First-principles data

Compound  Symmetry  System  Functional  Remark  Result
Cu17In2  #166  palladium on the copper site (14-fold site), 1 out of 34  r2SCAN  -  energy of substitution -0.7 eV
Ba2MgP2  Cmc21  neutral P vacancy (8-fold site), 30-atom cell  PBEsol  doubtful  net spin magnetic moment per cell 0.499 Bohr magnetons; maximum site-projected spin moment 0.030 Bohr magnetons
Pt2NiAg  #166  -  PBEsol  -  speed of sound (longitudinal, polycrystalline) 4.422 km s⁻¹; transverse wave speed c_T in a polycrystalline solid 2.130 km s⁻¹; Debye characteristic temperature from elastic data 293.4 K
ZrPd5Ga  #123  -  r2SCAN  -  density of states within about 0.4 eV of the Fermi energy 0.183 states/eV per atom
BaPt2GeBi (100) surface  #11  slab thickness = 19.1 Å  r2SCAN  -  surface energy σ 0.6 J/m²
hexagonal graphite (carbon)  -  cobalt on a lattice site (site 1 of 2), doped with 3.57% cobalt  rev-vdW-DF2  doubtful  Im(ñ) at 193 nm 0.764
Sr2MgBi2  #36  -  PBEsol  -  m_e* 0.05 mₑ
CoAgCu4 (110) surface  #99  slab thickness = 3.7 Å  WC  doubtful: it includes the strain energy of another functional's geometry  surface energy σ 2.0 J/m²